Computed values

Within DFT (r2SCAN), an In atom (bonded to 5 O; 2.93 Å from the defect) at interstitial H (charge +1; as a hydroxyl; nearest metals Zn at 2.4 Å, Zn at 2.5 Å, Zn at 2.5 Å, In at 2.6 Å and Zn at 2.6 Å) in amorphous In-Zn mixed oxide with a molar In-to-Zn ratio of 1:2 (remark: not checked against measurements; a learned potential made the glass; without the cell's charged background, about 0.2 eV higher per unit of positive charge; with the core hole its sign may differ) is found to have an In 1s BE shift (initial state only) vs. mean In BE of the defect-free film of 0.27 eV and an initial-state chemical shift of the In 1s XPS binding energy from the same atom's defect-free value of 0.02 eV.
interstitially incorporated Ni in amorphous Hf₂Si₂O₅N₂ (charge state q = 0, lowest-energy site per supercell, averaged over supercells) was studied in r2SCAN+rVV10 on r2SCAN geometries (remark: not checked against measurements; a learned potential made the glass), where its incorporation energy with respect to bulk Ni equals 1.13 eV and its solution energy referenced to the isolated Ni atom equals -3.72 eV.
CH₃OH* dissociation to CH₂OH* + H* on C₆H₆/Mo(321) with 1.2 C₆H₆ species/nm² (lateral cell area: 1.67 nm²) was studied in harmonic transition-state theory on RPBE//rev-vdW-DF2, where its log10(kf/s⁻¹) at 200 °C equals 4.7, its log10(kf/s⁻¹) at 300 °C equals 6.0, its log10(kf/s⁻¹) at 400 °C equals 6.9 and its log₁₀(k_−1/s⁻¹), reverse step, per site with θ = 1 for each reacting adsorbate, T = 300 °C equals 0.7.
the reaction NiCl* → Ni* + Cl* on Ni/Si-terminated NiSi(010) (axes b < a < c) was studied in harmonic transition-state theory on rev-vdW-DF2 (remark: this method missed its lab check on barriers; the saddle has no imaginary mode on a rigid slab; the saddle is mainly another motion than the bond's breaking), where its log10(kf/s⁻¹) at 200 °C equals 11.3, its log10(kf/s⁻¹) at 300 °C equals 11.5, its log10(kf/s⁻¹) at 400 °C equals 11.7 and its log₁₀(k_−1/s⁻¹), reverse step, per site with θ = 1 for each reacting adsorbate, T = 300 °C equals 10.0.
The band of the Si-C stretch of CH3 bonded to Si (mixed with the rock of CH3 bonded to Si; 3 modes per cell) at the reacting site after the step N-H* + SiMe3(NMe2) → N-SiMe3* + HNMe2 on β-Si3N4(10-10) with 4.5 NH2 and 4.5 NH per nm² (1.3 nm² cell) was studied in HSE06-D3(BJ) (remark: such values missed their lab check in r2SCAN+rVV10; the product may have lower forms), where its intensity-weighted mean harmonic frequency equals 685 1/cm.
H₃PO₄-mediated aqueous cleavage of the Si-O bond, deposited-SiO₂ cluster model Si(OH)₃-OC₂H₅ (3 additional explicit water molecules, 1 M etchant, associative mechanism) was studied in ωB97M-V/C-PCM//B3LYP-D4 (remark: this method missed its lab check; the change with temperature is unreliable), where its log10(k_Eyring/s⁻¹) per bond at 80 °C with 1 mol/L etchant equals 1.8 and its log10(k_Eyring/s⁻¹) per bond at 160 °C with 1 mol/L etchant equals 1.7.
polar orthorhombic (Pca21) ZrO2 with uncompensated vacancies on 1.56% of the O sites ((111) film at +2% biaxial strain, Zr32O63 cell, uniform polarization reversal with the polar and spacer layers swapping roles) was studied in DFT (PBEsol) (remark: not checked against measurements), where its activation barrier for ferroelectric switching equals 30.4 meV per formula unit, its energy of the polarization-reversed state with respect to the starting state, for a fixed dopant arrangement equals 7.7 meV per formula unit and its Ps = ΔP/2 along the c axis equals 49.4 μC/cm2.
Within DFT (r2SCAN), N on O's site next to a vacancy of Sc in cubic Sc2O3 (space group Ia-3) (charge +4, C1 symmetry, local vibrational mode: the 2nd highest of 5 found about its light atoms) (remark: its lab check passed, but had no case like this) is found to have a harmonic frequency ω of 1347 1/cm, a harmonic wavenumber after ¹⁴N → ¹⁵N isotopic substitution at the defect N atom of 1316 1/cm and a harmonic frequency ω with an O atom 1.25 Å away from the defect's N labeled as ¹⁸O instead of ¹⁶O of 1335 1/cm.
Within HSE06 ΔSCF on r2SCAN geometries, Sc on Hf's site next to Y on Hf's site in monoclinic HfO2 (space group P21/c) (charge 0, atom: Y with 7 O at 2.17 to 2.36 Å, part of the defect) (remark: such values missed their lab check, which had only other elements) is found to have an Y 3d core-level shift with respect to Y_Hf in the -1 charge state of 0.38 eV.
Within BEEF-vdW on rev-vdW-DF2 geometries, an ordered monolayer of the phosphonic acid C12H27O3P (R-PO(OH)2 → RPO3H* + ½ H2, R = dodecyl) on unmodified ruthenium (101̄0) (1-molecule cell, 4.36 molecules/nm²) (remark: not checked against measurements) is found to have a reaction energy per molecule relative to the uncoated surface and gas-phase molecules (negative = favorable) of -2.78 eV and a surface work function prior to functionalisation of 4.96 eV.
Si–O bond cleavage in the low-k organosilicate cluster model Si(CH₃)₂(OH)–OSiH₃ by two HF molecules in aqueous solution (associative route in 1 M pre-associated etchant with 3 extra explicit solvent waters) was studied in ωB97M-V/SMD//B3LYP-D4 (remark: this method missed its lab check), where its Gibbs free energy of the reactant complex relative to the separated reactants at 25 °C equals 25.8 kJ/mol, its free energy of TS1 with respect to the isolated reactants at 25 °C (Si–F formation with 4 H transfers) equals 73.4 kJ/mol, its Gibbs free energy of the intermediate (adduct) relative to the separated reactants at 25 °C equals 46.3 kJ/mol, its ΔG_TS2 (Si-O breaking + 2 H transfers, T = 25 °C, relative to the free reactants) equals 73.6 kJ/mol and its ΔGPC relative to isolated reactants (T = 25 °C) equals 16.0 kJ/mol.
The Pb_Zr defect in monoclinic zirconia (space group P2₁/c) (charge +1, spin 1/2, about C1 symmetry, nucleus: O with 2 Zr at 2.08 to 2.13 Å, 1 O at 2.31 Å and 1 Pb at 2.49 Å, with the most spin) was studied in hybrid DFT (HSE06), where its ¹⁷O isotropic hyperfine coupling constant equals -50.9 MHz, its axial component of the ¹⁷O hyperfine tensor, (A∥ − A_iso)/2 equals -86.4 MHz, its ¹⁷O quadrupole coupling constant equals -10.5 MHz, its η equals 0.29, its spin density integrated over the atom's Voronoi cell equals 0.553 electrons and its s contribution to the site's PAW-sphere spin magnetisation equals 0.010 electrons.
Within DD-PBE0, interstitial O in amorphous In-Ga oxide (In:Ga = 1:5) (at a site where it rests at charge 0 as a peroxide ion, with O bonded to Ga at 1.86 Å, Ga at 2.35 Å, and O bonded to Ga at 2.04 Å, Ga at 2.19 Å, In at 2.32 Å) (remark: a learned potential made the glass; not checked against measurements, and a related check on crystals missed; a single hole may be bound too weakly; one site in one model; includes a lasting rearrangement of the glass) is found to have a (0/-) defect level below the bottom of the conduction band of 1.44 eV, a (-/2-) defect level below the bottom of the conduction band of 2.33 eV, a (0/-) defect level above the top of the valence band of 3.02 eV and a (-/2-) defect level above the top of the valence band of 2.12 eV.
Within DFT (r2SCAN), an O atom (bonded to 2 In and 1 Zn; 3.56 Å from the defect) at interstitial H (charge -1; as a hydroxyl; nearest metals Zn at 2.2 Å, In at 2.4 Å, In at 2.5 Å, In at 2.7 Å and In at 3.1 Å) in amorphous In-Zn mixed oxide with a molar In-to-Zn ratio of 5:1 (remark: such values missed their lab check; a learned potential made the glass; the structure isn't a minimum in HSE06; it may ionize in a larger cell; metals trap two of the electrons, and in HSE06 such forms are almost never as stable as charge +1; includes a lasting rearrangement of the glass) is found to have a ¹⁷O C_Q of 5.56 MHz and a quadrupole asymmetry parameter η of 0.63.
An O atom (neighbours Zn at 1.90 Å (which has 4 O), Zn at 1.97 Å (4 O), Zn at 2.00 Å (4 O), Zn at 2.09 Å (5 O); 3.06 Å from the defect) at an O vacancy with one H 4.0 Å away (charge -1; as H on metal; the missing O was bonded to 2 Ga and 2 Zn; the metals nearest to the vacant site are Ga at 1.3 Å, Zn at 1.8 Å, Zn at 2.0 Å, Zn at 3.1 Å and Ga at 3.6 Å) in amorphous InGaZnO_x (In/Ga/Zn molar ratio 1/3/6) was studied in r2SCAN ΔSCF (remark: not checked against measurements; a learned potential made the glass; metals trap two of the electrons, and in HSE06 such forms are almost never as stable as charge +1; includes a lasting rearrangement of the glass; without the cell's charged background, about 0.2 eV higher per unit of positive charge), where its oxygen 1s core-level binding energy minus its mean value in the film without defects equals -0.18 eV.
Within hybrid DFT (HSE06), the Hg_Al defect in alpha-alumina (charge 0, spin 1/2, about C1 symmetry, nucleus: O with 3 Al at 1.82 to 1.94 Å and 1 Hg at 2.08 Å, 3.0 Å from the atom with the most spin) (remark: the sign means little, as η is near 1) is found to have a ¹⁷O quadrupole coupling constant of -2.87 MHz and a η of 0.97.
one P atom on free-standing monolayer 1H-MoS2 with O in place of one S of the upper face was studied in r2SCAN+rVV10 (remark: barely checked against measurements; a lower state that displaces an atom of the sheet isn't counted), where its adsorption energy E_ads at the most favourable site (referenced to the free atom, positive means bound) equals 0.89 eV and its change in adsorption energy from the pristine sheet to the deepest site, negative if more strongly bound equals -0.10 eV.
Within DFT (PBEsol), the band of the Si-O stretch of OH bonded to Si (mixed with the bend of OH bonded to Si; motion of the slab's own bonds; the lower in wavenumber of 2 such; 2 modes per cell) at the reacting site before the step O-SiMe3* + SiH(NMe2)3 → O-SiH(NMe2)2* + SiMe3(NMe2) (earlier: SiMe3(NMe2) binds at O-H and loses NMe2 as HNMe2) on (101)-oriented alpha-cristobalite SiO₂ with 4.9 Q3 Si-OH surface sites per nm² (A_cell = 1.6 nm²) is found to have an average interatomic distance in the bonds that stretch of 1.643 Å.
Within DFT (r2SCAN), an O atom (bonded to 1 Ga and 2 Zn; 3.36 Å from the defect) at an O vacancy holding one H (charge -1; as H on metal; the missing O was bonded to 3 Ga and 1 Zn; nearest metals Ga at 1.6 Å, Ga at 1.7 Å, Ga at 2.3 Å, Zn at 2.6 Å and Ga at 3.4 Å) in amorphous Ga-Zn mixed oxide with a molar Ga-to-Zn ratio of 5:1 (remark: such values missed their lab check; a learned potential made the glass; metals trap two of the electrons) is found to have a ¹⁷O C_Q of 5.06 MHz and a quadrupole asymmetry parameter η of 0.77.
A Zn atom (bonded to 4 O; to 5 O without the defect; 2.30 Å from the defect) at an O vacancy (charge +2; the missing O was bonded to 1 Ga and 3 Zn; nearest metals Zn at 2.3 Å, Zn at 2.4 Å, Zn at 2.6 Å, Ga at 3.0 Å and Zn at 3.4 Å) in amorphous InGaZnO_x (In/Ga/Zn molar ratio 2/1/3) was studied in HSE06 on r2SCAN geometries (remark: such values missed their lab check; a learned potential made the glass), where its ⁶⁷Zn C_Q equals -16.6 MHz.
Within rev-vdW-DF2, In₂SeTe (GaSe structure) bilayer, AbbA BaaB, layers ordered Te-In-In-Se then Se-In-In-Te going up (stacking order: bottom → top, anions: uppercase) (remark: not checked against measurements) is found to have an interlayer shear frequency ωS in the rigid-layer model of 11.6 1/cm and an interlayer breathing mode of rigid layers of 22.3 1/cm.
MoCl5 adsorbed on bare Si0.5Ge0.5(100), with buckled dimers (p(2×2)) (coverage 0.82 per nm², intact) was studied in r2SCAN+rVV10 (remark: the gap nearly closes, so it's sensitive to the cell and method; one random arrangement of the alloy; at best metastable, as a reacted form is lower in r2SCAN+rVV10), where its Bader charge on the adsorbate (net, positive for electron loss) equals -1.49 e, its adsorption-induced change in vacuum level, ΔE_vac equals 1.08 eV and its adsorbate spin magnetic moment from Hirshfeld partitioning (absolute value) equals 1.28 μB.
Within PBE0-D3(BJ)//ωB97X-D3(BJ), the gas-phase silylation Ni(dmap)2 + SiH2Cl2 → Ni(SiHCl2)(dmap) + Hdmap (Hdmap: 1-dimethylamino-2-propanol, dmap: 1-dimethylamino-2-propoxide) (remark: not checked against measurements) is found to have a TS enthalpy at 298 K vs. separated reactants (triplet path, step 2 of 2) of 34.0 kJ/mol.
An O atom (bonded to 2 Ga and 1 Zn; 2.84 Å from the defect) at an O vacancy holding one H (charge +1; as H on metal; the missing O was bonded to 1 Ga and 2 Zn; nearest metals Zn at 2.0 Å, Ga at 2.1 Å, Zn at 2.3 Å, Ga at 2.9 Å and Ga at 3.2 Å) in amorphous Ga-Zn mixed oxide with a molar Ga-to-Zn ratio of 1:1 was studied in DFT (r2SCAN) (remark: such values missed their lab check; a learned potential made the glass), where its ¹⁷O C_Q equals 4.24 MHz and its quadrupole asymmetry parameter η equals 0.87.